Simulation summary

We ran r2SCAN meta-GGA on a (1 0 -2)-oriented monoclinic GeO5Tm2 surface [P21/c, no. 14] and found that its DFT-r2SCAN OH adsorption energy is 1.49 eV.
When the (0001) surface of ScHf8Mo4Sn3B20 [P-3m1] is calculated with r2SCAN meta-GGA, the DFT-r2SCAN OH adsorption energy is -1.16 eV, the DFT-r2SCAN H2O adsorption energy is -0.97 eV and the E_ads(OH) − E_ads(H2O) (r2SCAN) is -0.19 eV.
We ran r2SCAN meta-GGA on the (010) surface of MgRhIr2O8 [Immm] (slab: large) and found that its DFT-r2SCAN OH adsorption energy is 0.43 eV.
When the (110) surface of Ti6O7N3 [Cm] (slab: large) is calculated with r2SCAN meta-GGA, the DFT-r2SCAN OH adsorption energy is -1.13 eV.
We ran r2SCAN meta-GGA on a (0 0 1)-oriented monoclinic S2Sc5Se6 surface [P21, no. 4] and found that its DFT-r2SCAN OH adsorption energy is -0.54 eV.
We ran r2SCAN meta-GGA on a (0001)-oriented hexagonal Co3CsS4 surface [P6/mmm, no. 191] (slab: large) and found that its DFT-r2SCAN OH adsorption energy is 0.56 eV, its DFT-r2SCAN OOH adsorption energy is 4.12 eV and its E_ads(OH) − E_ads(OOH) (r2SCAN) is -3.56 eV.
When a (1 0 0)-oriented cubic GaNi2O4 surface [Fd-3m, no. 227] is calculated with r2SCAN meta-GGA, the DFT-r2SCAN OH adsorption energy is -0.35 eV, the DFT-r2SCAN OOH adsorption energy is 3.90 eV and the E_ads(OH) − E_ads(OOH) (r2SCAN) is -4.25 eV.
We ran r2SCAN meta-GGA on a (0 0 1)-oriented monoclinic Ga3LiNi8O16 surface [C2, no. 5] (slab: large) and found that its DFT-r2SCAN OH adsorption energy is 0.89 eV, its DFT-r2SCAN OOH adsorption energy is 3.73 eV and its E_ads(OH) − E_ads(OOH) (r2SCAN) is -2.84 eV.
We ran r2SCAN meta-GGA on a (1 1 0)-oriented orthorhombic AlTcTi2 surface [Cmcm, no. 63] and found that its DFT-r2SCAN OH adsorption energy is -1.97 eV, its E_ads(Cl) from r2SCAN is -2.21 eV and its atomic chlorine adsorption energy minus OH adsorption energy from the r²SCAN meta-GGA is -0.24 eV.
When a (0 0 1)-oriented monoclinic CuNiPtTe3 surface [C2/m, no. 12] (slab: large) is calculated with r2SCAN meta-GGA, the DFT-r2SCAN OH adsorption energy is 1.12 eV, the DFT-r2SCAN OOH adsorption energy is 4.56 eV and the E_ads(OH) − E_ads(OOH) (r2SCAN) is -3.44 eV.
When a (0 0 1)-oriented tetragonal As8Ca3Fe8La surface [P4/mmm, no. 123] (slab: large) is calculated with r2SCAN meta-GGA, the DFT-r2SCAN OH adsorption energy is -1.20 eV, the DFT-r2SCAN H2O adsorption energy is -0.86 eV and the E_ads(OH) − E_ads(H2O) (r2SCAN) is -0.33 eV.
We ran r2SCAN meta-GGA on a (0001)-oriented trigonal CsPdRh2Te6 surface [P-31m, no. 162] (slab: large) and found that its DFT-r2SCAN OH adsorption energy is 0.46 eV, its DFT-r2SCAN OOH adsorption energy is 3.63 eV and its E_ads(OH) − E_ads(OOH) (r2SCAN) is -3.17 eV.